Crystal, Symmetry, Case, Theory, Result
AsFe2Ni9, No. 123, at 7.5 GPa, DFT-r2SCAN, density of states within about 0.4 eV of the Fermi level 0.652 states/eV per atom; spin polarisation near the Fermi level -51.09 %; largest spin moment on one atom 3.166 μB
LaSnZr2, No. 63, -, DFT-PBEsol, density of states within about 0.2 eV of the Fermi level 1.200 states/eV per atom; shear modulus (Hill average) 22.69 GPa; Young's modulus (Hill average) 61.01 GPa; Poisson's ratio (Hill average) 0.345; longitudinal speed of sound in a polycrystal 3.736 km/s; transverse speed of sound in a polycrystal 1.818 km/s
Fe5NiPt4, No. 123, -, DFT-r2SCAN, volume 13.4 Å³ per atom
Hf2Te6Ti, No. 12, "(100) plane strained biaxially by +2%, remaining dimensions unchanged", SOGGA, density of states within about 0.2 eV of the Fermi level 0.343 states/eV per atom